[one-shot HSE06 on r2SCAN+rVV10 orbitals and geometries] free-standing (112) slab of tetragonal (P42/nmc) HfO2 with 8 cation layers, top and bottom surfaces each with 3 HF added per 36 Å², Miller indices of the 3.6 × 3.6 × 5.2 Å cell (remark: not checked against measurements; it may have no barrier to the lower form; sensitive to the arrangement of H; only metastable): ionisation energy change ΔIE from the bare film (bulk band-edge reference, two-face average) = 1.67 eV
[one-shot HSE06 on r2SCAN+rVV10 orbitals and geometries] free-standing (100) slab of polar orthorhombic (Pca21) ZrO2 with 6 cation layers, polar c axis, coverage of 1 NH3 per 26 Å² on each face (remark: not checked against measurements; sensitive to the arrangement of H): ionisation energy change ΔIE from the bare film (bulk band-edge reference, two-face average) = -1.09 eV
[one-shot HSE06 on r2SCAN+rVV10 orbitals and geometries] free-standing (101) slab of tetragonal (P42/nmc) Hf0.5Zr0.5O2 with 5 cation layers, orientation given in the axes of a 3.6 × 3.6 × 5.2 Å cell, Hf planes alternating with Zr planes, 1 H2O per surface, in-plane cell area 45 Å² (remark: not checked against measurements; sensitive to the arrangement of H): ionisation energy change ΔIE from the bare film (bulk band-edge reference, two-face average) = -0.41 eV